First-principles data

1. methylated silica glass (SiCOH) with three Si atoms for every two methyl groups (simulation cell Si$_{27}$C$_{18}$O$_{45}$H$_{54}$), one He atom, one amorphous cell, at the diffusion path's bottleneck, nearest atom 1.88 Å from its center in the gas-free matrix, minimum penetrant–matrix distance He–H 2.03 Å: r2SCAN on r2SCAN+rVV10 geometries (remark: not checked against measurements; the glass is a bond-switching model) E$_{TS}$ − E$_{gas}$ for permeation (TS: highest point of the easiest path through the glass, gas: free-gas reference state) 0.21 eV, bottleneck energy of the easiest diffusion path through the glass, relative to the most stable site 0.20 eV
2. non-crystalline SiO$_2$, one Kr atom, at one supercell's bottleneck, ringed by 7 Si and 7 O atoms and centred 2.19 Å from the nearest atom of the empty host, with a closest Kr–O contact of 2.63 Å: PBE0-D3(BJ) on r2SCAN+rVV10 geometries (remark: not checked against measurements; a learned potential made the glass) E$_{TS}$ − E$_{gas}$ for permeation (TS: highest point of the easiest path through the glass, gas: free-gas reference state) 1.73 eV, bottleneck energy of the easiest diffusion path through the glass, relative to the most stable site 1.88 eV
3. hydrogen-free a-SiOC containing 9 at.% carbon (Si$_{42}$C$_{10}$O$_{64}$ cell), one Ne atom, at one supercell's bottleneck, ringed by 9 Si and 9 O atoms and centred 2.44 Å from the nearest atom of the empty host, with a closest Ne–O contact of 2.49 Å: r2SCAN on r2SCAN+rVV10 geometries (remark: not checked against measurements; the glass is a bond-switching model) E$_{TS}$ − E$_{gas}$ for permeation (TS: highest point of the easiest path through the glass, gas: free-gas reference state) 0.14 eV, bottleneck energy of the easiest diffusion path through the glass, relative to the most stable site 0.19 eV
4. amorphous Nb2O5, one H2 molecule, at one cell's bottleneck, in a ring of 5 Nb and 5 O atoms, centred 1.75 Å from the nearest atom of the undisturbed glass, closest contact H to O 2.12 Å: PBE0-D3(BJ) on r2SCAN+rVV10 geometries (remark: not checked against measurements; a learned potential made the glass) E$_{TS}$ − E$_{gas}$ for permeation (TS: highest point of the easiest path through the glass, gas: free-gas reference state) 0.82 eV, bottleneck energy of the easiest diffusion path through the glass, relative to the most stable site 0.98 eV
5. hydrogenated amorphous SiCN with 39 atomic percent hydrogen (simulated as Si$_{36}$N$_{22}$C$_{28}$H$_{54}$), one triplet O2 molecule, migration bottleneck in a single cell, within a ring of 12 Si, 5 C and 7 N, nearest atom of the unperturbed glass 1.47 Å from the center, O–H the shortest contact at 2.00 Å: r2SCAN+rVV10 (remark: not checked against measurements; the glass is a bond-switching model; the search can miss sites where the gas takes an electron or reacts) E$_{TS}$ − E$_{gas}$ for permeation (TS: highest point of the easiest path through the glass, gas: free-gas reference state) 1.05 eV, bottleneck energy of the easiest diffusion path through the glass, relative to the most stable site 1.34 eV, ZPE correction to the activation energy of permeation 0.05 eV
6. hydrogenated amorphous silicon nitride (SiN:H) with 20% H (modelled as Si44N62H26), one CH4 molecule, at one cell's bottleneck, in a ring of 6 Si and 6 N atoms, centred 0.89 Å from the nearest atom of the undisturbed glass, closest contact H to N 1.86 Å: PBE0-D3(BJ) on r2SCAN+rVV10 geometries (remark: not checked against measurements; the glass is a bond-switching model) E$_{TS}$ − E$_{gas}$ for permeation (TS: highest point of the easiest path through the glass, gas: free-gas reference state) 4.20 eV, bottleneck energy of the easiest diffusion path through the glass, relative to the most stable site 4.68 eV
7. phosphosilicate glass with one P to eight Si (modelled as Si32P4O74), one He atom, at one cell's bottleneck, in a ring of 9 Si, 1 P and 10 O atoms, centred 2.21 Å from the nearest atom of the undisturbed glass, closest contact He to O 2.41 Å: r2SCAN+rVV10 (remark: not checked against measurements; the glass is a bond-switching model) E$_{TS}$ − E$_{gas}$ for permeation (TS: highest point of the easiest path through the glass, gas: free-gas reference state) 0.17 eV, bottleneck energy of the easiest diffusion path through the glass, relative to the most stable site 0.22 eV, ZPE correction to the activation energy of permeation 0.04 eV
8. Si$_{32}$C$_{16}$O$_{48}$H$_{32}$ model of organosilicate glass (SiCOH) in which one bridge in four is CH$_2$, one HCl molecule, in the ring of 10 Si, 3 C and 7 O forming one cell's limiting constriction, whose centre lies 1.3 Å from the nearest atom of the undistorted network, shortest contact 1.71 Å for H···O: PBE0-D3(BJ) on r2SCAN+rVV10 geometries (remark: not checked against measurements; the glass is a bond-switching model; the top is approximate, as no saddle converged) E$_{TS}$ − E$_{gas}$ for permeation (TS: highest point of the easiest path through the glass, gas: free-gas reference state) 1.05 eV, bottleneck energy of the easiest diffusion path through the glass, relative to the most stable site 1.54 eV
9. carbon-doped oxide (SiCOH) with one CH3 for every three Si (amorphous Si$_{30}$C$_{10}$O$_{55}$H$_{30}$ model), one He atom, bottleneck site of one supercell, within a ring formed by 11 Si and 11 O atoms, centred 1.78 Å from the closest atom of the undistorted network, shortest contact He···H = 2.09 Å: r2SCAN+rVV10 (remark: not checked against measurements; the glass is a bond-switching model) E$_{TS}$ − E$_{gas}$ for permeation (TS: highest point of the easiest path through the glass, gas: free-gas reference state) 0.22 eV, bottleneck energy of the easiest diffusion path through the glass, relative to the most stable site 0.25 eV, ZPE correction to the activation energy of permeation 0.04 eV
10. amorphous SiOCN with 11 at.% H (Si$_{40}$O$_{40}$N$_{18}$C$_{10}$H$_{14}$ model), one CH4 molecule, in the ring of 7 Si, 2 N and 5 O forming one cell's limiting constriction, whose centre lies 1.83 Å from the nearest atom of the undistorted network, shortest contact 1.96 Å for H···O: r2SCAN+rVV10 (remark: not checked against measurements; the glass is a bond-switching model) E$_{TS}$ − E$_{gas}$ for permeation (TS: highest point of the easiest path through the glass, gas: free-gas reference state) 2.99 eV, bottleneck energy of the easiest diffusion path through the glass, relative to the most stable site 3.37 eV, ZPE correction to the activation energy of permeation 0.18 eV
11. a-SiC:H with 42 at.% H (modeled as Si$_{40}$C$_{44}$H$_{60}$), one He atom, one amorphous cell, at the diffusion path's bottleneck, nearest atom 1.22 Å from its center in the gas-free matrix, minimum penetrant–matrix distance He–H 2.04 Å: r2SCAN+rVV10 (remark: not checked against measurements; the glass is a bond-switching model) E$_{TS}$ − E$_{gas}$ for permeation (TS: highest point of the easiest path through the glass, gas: free-gas reference state) 0.28 eV, bottleneck energy of the easiest diffusion path through the glass, relative to the most stable site 0.31 eV, ZPE correction to the activation energy of permeation 0.04 eV
12. a-C:H (36 at.% H, C$_{96}$H$_{54}$), one NO molecule, bottleneck of a single cell, C21 ring, center 1.29 Å from nearest unperturbed host atom, min. contact O–H 2.07 Å: r2SCAN on r2SCAN+rVV10 geometries (remark: not checked against measurements; the glass is a bond-switching model; the search can miss sites where the gas takes an electron or reacts) E$_{TS}$ − E$_{gas}$ for permeation (TS: highest point of the easiest path through the glass, gas: free-gas reference state) 1.18 eV, bottleneck energy of the easiest diffusion path through the glass, relative to the most stable site 1.34 eV
13. BPSG with an atomic ratio B:P:Si = 3:2:14 (modeled as Si$_{28}$B$_6$P$_4$O$_{75}$), one Cl2 molecule, site: bottleneck of one cell, ring atoms: 11 Si, 2 B, 1 P, 14 O, center to nearest atom of undisturbed glass: 1.82 Å, closest contact: Cl–O 2.68 Å: rev-vdW-DF2 on r2SCAN+rVV10 geometries (remark: not checked against measurements; the glass is a bond-switching model) E$_{TS}$ − E$_{gas}$ for permeation (TS: highest point of the easiest path through the glass, gas: free-gas reference state) 1.09 eV, bottleneck energy of the easiest diffusion path through the glass, relative to the most stable site 1.49 eV
14. amorphous silicon oxyfluoride (SiOF) whose F atomic fraction is 7% (represented by Si$_{36}$F$_8$O$_{68}$), one Kr atom, one amorphous cell, at the diffusion path's bottleneck, nearest atom 2.34 Å from its center in the gas-free matrix, minimum penetrant–matrix distance Kr–F 2.87 Å: r2SCAN+rVV10 (remark: not checked against measurements; the glass is a bond-switching model) E$_{TS}$ − E$_{gas}$ for permeation (TS: highest point of the easiest path through the glass, gas: free-gas reference state) 0.49 eV, bottleneck energy of the easiest diffusion path through the glass, relative to the most stable site 0.76 eV, ZPE correction to the activation energy of permeation 0.01 eV